Simulation summary

| Crystal | Symmetry | System | Functional | Remark | E$_{f}$ [eV] |
|---|---|---|---|---|---|
| FrNa2Cu3P2 | R-3m | neutral P vacancy, 32-atom cell, from the pure elements | DFT (PBEsol) | - | 2.81 |
| SrAu$_{2}$AgZn$_{2}$ | No. 164 | neutral Au-on-Ag antisite defect (Au$_{\mathrm{Ag}}$), vs. pure elements, 36 atoms/cell | BLYP | doubtful: it includes the strain energy of another functional's geometry | -0.23 |